Calculated properties

BaMn3O6 (C2/m) / PBE+U / heat of formation -2.21 eV per atom